{"formula": "corundum (Al2O3)", "case": "rhenium dopant on an aluminum site, charge -1, spin 1/2, about C1 symmetry, nucleus: O with 3 Al at 1.81 to 2.01 Å and 1 Re at 2.08 Å, 2.08 Å from the atom with the most spin", "xc": "HSE06", "¹⁷O Fermi contact term [MHz]": -6.66, "anisotropic ¹⁷O hyperfine coupling constant b (A∥ = a + 2b) [MHz]": -6.33, "quadrupolar coupling constant χ of oxygen-17 [MHz]": 2.16, "EFG asymmetry parameter η": 0.75, "Voronoi spin population of the atom [electrons]": 0.048, "s-projected spin magnetization within the atom's PAW sphere [electrons]": 0.001}
{"formula": "subsurface Cl_i in Ta(110)", "case": "1.6 Cl atoms/nm², most stable site 2.15 to 4.3 Å deep", "xc": "rev-vdW-DF2", "lowest of the three vibrational frequencies of Cl (host atoms fixed) [cm⁻¹]": 309, "median of the three chlorine vibration frequencies in the rigid-lattice approximation [cm⁻¹]": 315, "largest of the three chlorine vibration frequencies in the rigid-lattice approximation [cm⁻¹]": 503}
{"formula": "dissociation of adsorbed BH3 to adsorbed BH2 and H on Ru(10-15) with 1.8 preadsorbed acetylacetonate ligands per nm²", "case": "1.69 nm² cell, acac: acetylacetonate", "xc": "rev-vdW-DF2", "remark": "this method missed its lab check on clean surfaces' barriers; the barrier may be too high, as the path starts above the reactants' lowest state", "forward barrier Ea,fwd, referenced to the adsorbed reactant [eV]": 0.39, "reverse barrier referenced to the products adsorbed separately [eV]": 1.12}
{"formula": "ferroelectric Pca2_1 Hf0.5Zr0.5O2(111) film sandwiched between Ru(0001) electrodes under short-circuit conditions", "case": "6 cation planes thick, ordered alloy, hcp Ru strained to fit the film, abrupt single-domain model, polarization counted from cubic fluorite, with Mo in place of the metal of the electrode's first plane at its top interface, polarized toward the top interface", "xc": "RPBE on r2SCAN+rVV10 geometries", "remark": "the same calculation in HSE06 missed its lab check", "φBn at the interface where P points from the electrode into the film [eV]": 1.57, "Schottky barrier for electrons ΦBn (P toward the contact) [eV]": 1.15, "hole barrier height for polarization directed away from the interface [eV]": 2.56, "Schottky barrier for holes ΦBp (P toward the contact) [eV]": 2.98}
{"formula": "SiC", "sg": "P63mc", "case": "tin on the silicon sublattice at the Si core of a basal 90° Shockley partial, 4H polytype, Burgers vector 1/3⟨1-100⟩, line along ⟨11-20⟩, glide plane (0001), core structure: glide set, with the single-period reconstruction, one defect per 12.3 Å of line", "xc": "r2SCAN", "remark": "this method missed its lab check in Si", "defect–dislocation interaction energy at defect charge q = 0, with attraction counted as positive [eV]": 0.81}
{"formula": "gaseous IrOCl3", "case": "name: trichlorooxoiridium", "xc": "G0W0@ωB97X-D3(BJ)//ωB97X-D3(BJ)", "remark": "not checked against measurements", "BE of occupied level 7 (levels counted from the highest, degeneracies grouped) [eV]": 16.3, "BE of occupied level 8 (levels counted from the highest, degeneracies grouped) [eV]": 16.6, "BE of occupied level 9 (levels counted from the highest, degeneracies grouped) [eV]": 25.6, "BE of occupied level 10 (levels counted from the highest, degeneracies grouped) [eV]": 30.7}
{"formula": "chlorine-doped α-Ga2O3, R-3c, with Cl substituting for 1.04% of the O atoms (6.5×10²⁰ /cm³)", "case": "periodic array of neutral dopants, at the undoped r2SCAN lattice, no spin-orbit coupling", "xc": "r2SCAN", "remark": "not checked against measurements", "number of delocalised electrons contributed per dopant": 1}
{"formula": "first transition structure in the reaction where H3PO4 cleaves the Si–N bond of SiF3–NHSiH3 (a molecular model of silicon nitride) in water", "case": "4 further explicit waters, etchant at 1 mol/L, associative path; at this point: Si-O forms", "xc": "B3LYP-D4/C-PCM", "internuclear distance of the scissile Si–N bond to the leaving group [Å]": 1.669, "magnitude of the unstable-mode frequency [cm⁻¹]": 31, "Si···O distance for the bond being formed [Å]": 2.685, "angle between the incoming and leaving groups at the reaction center [degrees]": 79}